Calculated properties

compound & system & theory & remark & result \\
\hline
Si(100)-(2×1), with one I on each dimer atom & etch step (*Si)2(*SiI)SiI + I(g) → (*Si)2SiI2 + *SiI• (I• breaking the Si-Si dimer bond), 1.18 nm² cell & r2SCAN+rVV10 & includes the strain of a crowded layer; the saddle may be that of another motion & zero-point correction to the activation barrier (from the adsorbed state) 0.00 eV \\
silanol-terminated SiO$_2$(101) in the α-cristobalite structure, α$_{OH}$ = 4.9 OH/nm² (single silanols only) & reaction O-Mg(C5H5)* + H2O + H2O → O-Mg(OH)* + CpH + H2O (co-reactant's ligand exchange; following O-H* + MgCp2 → O-Mg(C5H5)* + CpH; the grafted Mg is bonded to one O and one OH of the surface), 1.63 nm² surface cell & r2SCAN+rVV10 & - & zero-point correction to the activation barrier (from the adsorbed state) -0.12 eV; zero-point correction to the transition-state energy (relative to the separated reactants) 0.08 eV; zero-point correction to the co-adsorption energy of both molecules before reaction 0.20 eV; zero-point correction to the reaction energy (from the separated reactants to the separated products) 0.03 eV \\